amorphous phase of In-Ga-Zn-O with 10:1:1 cation stoichiometry, O atom (bonded to 4 In; 3.51 Å from the defect) at an O vacancy holding one H (charge +1; as H on metal; the missing O was bonded to 4 In; nearest metals In at 2.2 Å, In at 2.2 Å, In at 2.3 Å, In at 2.3 Å and In at 3.4 Å) by r2SCAN (remark: not checked against measurements; a learned potential made the glass; without the cell's charged background, about 0.2 eV higher per unit of positive charge; with the core hole its sign may differ) → initial-state O 1s binding-energy shift (relative to its element's mean in the defect-free film) 0.15 eV, initial-state O 1s binding-energy shift (relative to the same atom without the defect) 0.11 eV
Si2N2O, recoiling O atom, sinoite structure, axes c < b < a, bonded to 2 Si, 200-atom cell at 0 K, kicked along [-0.25 0.08 -1], 75° from pointing at a bonded neighbour, on a line that passes 0.5 Å from the Si atom 4.8 Å ahead, one trajectory after a recoil of 10.9 eV by HSE06 on r²SCAN geometries (remark: not checked against measurements) → energy stored in the relaxed damage 7.23 eV
single gas-phase pair of neutral Li and Fe atoms, lowest electronic state found, spin-unrestricted by scalar-relativistic r²SCAN → net number of unpaired spins (0.7 Å apart) 1, net number of unpaired spins (0.8 Å apart) 1, net number of unpaired spins (0.9 Å apart) 1, net number of unpaired spins (1 Å apart) 1, net number of unpaired spins (1.1 Å apart) 3, net number of unpaired spins (1.2 Å apart) 3
the aqueous cleavage of the Si-N bond of Si(NH2)2(OH)-NHSiH3 (a cluster model of silicon nitride) by acid hydrolysis with H3O⁺, 3 further explicit waters, etchant at 1 mol/L, an alternative to the lowest path found, associative path by LC-ωPBE-D3(BJ)/SMD//B3LYP-D4 (remark: this method missed its lab check; ωB97M-V's Si-N barriers are far below those from measured etch rates) → Gibbs energy barrier at 25 °C (largest rise from the reactants or any minimum reached first) 71.3 kJ/mol